DFT results

As measured, unstrained KAlSiO4 (kalsilite, P63) has a refractive index of 1.54 (at 589 nm, single listed value).
Task: estimate the r²SCAN0 result for KAlSiO4 [I-4] (under biaxial strain of -1.5% in the (001) plane, other dimensions fixed).
Answer: E_onset (α = 10 μm⁻¹) 9.338 eV, reflectance at 589 nm 3.549 %, refractive index n (λ = 589 nm) 1.464, k (589 nm) 0.000, refractive index n (λ = 193 nm) 1.545 and k (193 nm) 0.000

When TeO2 (P41212) is measured, the refractive index is 2.27 (at 633 nm).
Q: What does GGA-PBEsol give for γ-tellurium dioxide?
A: The E_onset (α = 10 μm⁻¹) is 3.270 eV, the reflectance at 589 nm is 20.26 %, the refractive index n (λ = 589 nm) is 2.637, the k (589 nm) is 0.000, the refractive index n (λ = 193 nm) is 2.014 and the k (193 nm) is 1.703.

Task: estimate the v2-sregTM result for Sr2Y2O5 [P4/mmm].
Answer: E_onset (α = 10 μm⁻¹) 4.091 eV, reflectance at 589 nm 12.77 %, refractive index n (λ = 589 nm) 2.112, k (589 nm) 0.000, refractive index n (λ = 193 nm) 1.859 and k (193 nm) 1.133

Q: What does evGW0@r²SCAN give for GeCl3 [R-3] (under an applied pressure of 2 GPa)?
A: The E_onset (α = 10 μm⁻¹) is 6.845 eV and the k (589 nm) is 0.000.

Task: estimate the r²SCAN result for SrCu2GeS4 [I-42m].
Answer: E_onset (α = 10 μm⁻¹) 2.260 eV, reflectance at 589 nm 28.61 %, refractive index n (λ = 589 nm) 3.289, k (589 nm) 0.179, refractive index n (λ = 193 nm) 2.304 and k (193 nm) 1.437

Q: What does DD-PBE0 give for Na2AlH5 [P4/mmm] ((110) plane strained biaxially by +3.6%)?
A: The E_onset (α = 10 μm⁻¹) is 7.072 eV, the reflectance at 589 nm is 5.576 %, the refractive index n (λ = 589 nm) is 1.618, the k (589 nm) is 0.000, the refractive index n (λ = 193 nm) is 2.028 and the k (193 nm) is 0.027.

Q: What does r²SCAN give for CdHg2Zn3Se6 [Pmm2]?
A: The E_onset (α = 10 μm⁻¹) is 2.201 eV, the reflectance at 589 nm is 27.48 %, the refractive index n (λ = 589 nm) is 3.164, the k (589 nm) is 0.335, the refractive index n (λ = 193 nm) is 1.873 and the k (193 nm) is 1.746.

Q: What does B1WC give for Hg3CdS2Se2 [Cmm2] (on the lattice of Hg3ZnS2Se2) (remark: doubtful: the run may have ended in a false, metastable or unconverged electronic or spin state)?
A: The E_onset (α = 10 μm⁻¹) is 1.987 eV, the reflectance at 589 nm is 26.17 %, the refractive index n (λ = 589 nm) is 2.987, the k (589 nm) is 0.535, the refractive index n (λ = 193 nm) is 2.032 and the k (193 nm) is 1.598.